Calculations on Sr,W co-doped antipolar orthorhombic Pbca HfO2 with 6.25% Sr and 6.25% W on the cation sites (stress-free, one quasi-random Hf28Sr2W2O64 cell) with DFT-r2SCAN (remark: not checked against measurements) yield an E − E_Pca2_1 of -12.9 meV per formula unit.

Calculations on ZrO2 in the tetragonal P42/nmc structure with Al replacing 3.12% of the cations and H replacing 1.56% of the anions (stress-free, one quasi-random Zr31AlO63H cell) with r2SCAN+rVV10 (remark: this method missed its lab check) yield an E − E_Pca2_1 of 14.7 meV per formula unit.

Calculations on La/V co-doped tetragonal HfO2 (P42/nmc) with 9.38% La and 9.38% V on the cation sites (stress-free, one quasi-random Hf26La3V3O64 cell) with DFT (LDA) (remark: the same calculation in r2SCAN+rVV10 missed its lab check; the polar phase is strongly distorted; the tetragonal cell is distorted, and is tetragonal only on average) yield an E − E_Pca2_1 of -30.5 meV per formula unit.

With DFT-PBEsol, we obtain for ZrO2:Tb (18.8 cat%) in the monoclinic P21/c phase with compensating V_O on 4.69% of sites (stress-free, one quasi-random Zr26Tb6O61 cell) (remark: not checked against measurements; the polar phase is strongly distorted; a more distorted form of the stress-free polar phase is lower) an E − E_Pca2_1 of -20.7 meV per formula unit.

With DFT-r2SCAN, we obtain for Sc,V co-doped antipolar orthorhombic Pbca HfO2 with 9.38% Sc and 9.38% V on the cation sites (stress-free, one quasi-random Hf26Sc3V3O64 cell) (remark: not checked against measurements) an E − E_Pca2_1 of 17.1 meV per formula unit.

With DFT (LDA), we obtain for tetragonal (P42/nmc) HfO2 with La on 12.5% of the cation sites, Si on 6.25% of the cation sites and compensating vacancies on 3.12% of the O sites (stress-free, one quasi-random Hf26La4Si2O62 cell) (remark: the same calculation in r2SCAN+rVV10 missed its lab check; the tetragonal cell is distorted, and is tetragonal only on average) an E − E_Pca2_1 of -57.2 meV per formula unit.

With HSE06 on r2SCAN+rVV10 geometries, we obtain for antipolar orthorhombic Pbca Hf0.75Zr0.25O2 with a titanium cation fraction of 3.12% (stress-free, one quasi-random Hf23Zr8TiO64 cell) (remark: not checked against measurements) an E − E_Pca2_1 of -10.7 meV per formula unit.

Calculations on nonpolar orthorhombic Pbcn ZrO2 co-doped with 6.25% Y on the cation sublattice and 3.12% Cl on the anion sublattice (stress-free, one quasi-random Zr30Y2O62Cl2 cell) with r2SCAN+rVV10 (remark: not checked against measurements) yield an E − E_Pca2_1 of 81.6 meV per formula unit.

With DFT-r2SCAN, we obtain for P21/c ZrO2 with 9.38% of the cations replaced by Sc and 9.38% by V (stress-free, one quasi-random Zr26Sc3V3O64 cell) (remark: not checked against measurements) an E − E_Pca2_1 of -37.3 meV per formula unit.

Calculations on the antipolar Pbca polymorph of HfO2 containing 6.25% lanthanum in its cation sublattice and 3.12% hydrogen in its anion sublattice (stress-free, one quasi-random Hf30La2O62H2 cell) with DFT (LDA) (remark: not checked against measurements) yield an E − E_Pca2_1 of -11.7 meV per formula unit.

With DFT-PBEsol, we obtain for monoclinic (P21/c) Hf0.5Zr0.5O2 with La on 6.25% of the cation sites and Cl on 3.12% of the anion sites (stress-free, one quasi-random Hf15Zr15La2O62Cl2 cell) (remark: not checked against measurements) an E − E_Pca2_1 of -49.5 meV per formula unit.

With DFT-PBEsol, we obtain for non-polar orthorhombic (Pbcn) Hf0.5Zr0.5O2 with Al on 3.12% of the cation sites and H on 1.56% of the anion sites (stress-free, one quasi-random Zr16Hf15AlO63H cell) (remark: not checked against measurements) an E − E_Pca2_1 of 82.3 meV per formula unit.

Calculations on Si,Ti co-doped antipolar orthorhombic Pbca ZrO2 with 3.12% Si and 3.12% Ti on the cation sites (stress-free, one quasi-random Zr30SiTiO64 cell) with HSE06 on r2SCAN+rVV10 geometries (remark: not checked against measurements; the polar phase is strongly distorted) yield an E − E_Pca2_1 of 19.2 meV per formula unit.

With r2SCAN+rVV10, we obtain for antipolar orthorhombic (Pbca) HfO2 with Sc on 3.12% of the cation sites and V on 3.12% of the cation sites (stress-free, one quasi-random Hf30ScVO64 cell) (remark: not checked against measurements) an E − E_Pca2_1 of -14.4 meV per formula unit.

With DFT-PBEsol, we obtain for the tetragonal (P42/nmc) phase of Hf0.75Zr0.25O2 doped with Sc on 12.5% of cation sites, with 3.12% of the O sites vacant for charge compensation (stress-free, one quasi-random Hf21Zr7Sc4O62 cell) (remark: the same calculation in r2SCAN+rVV10 missed its lab check) an E − E_Pca2_1 of 10.9 meV per formula unit.

Calculations on antipolar o-HfO2 (Pbca) with 12.5% Tb cation substitution compensated by 3.12% vacancies on the O sublattice (stress-free, one quasi-random Hf28Tb4O62 cell) with HSE06 on r2SCAN+rVV10 geometries (remark: not checked against measurements) yield an E − E_Pca2_1 of -0.7 meV per formula unit.